Computed values

When the (110) surface of ThSi2 (I41/amd) (4.3 Å film) is calculated with r2SCAN+SOC, the near-Fermi-level density of states (DOS, window half-width ≈ 0.2 eV) is 0.509 states/eV per atom.

We ran DFT-LDA on hcp Cu and found that its near-Fermi-level density of states (DOS, window half-width ≈ 0.2 eV) is 0.322 states/eV per atom and its mean carrier speed at the Fermi energy is 9.725 10⁵ m/s.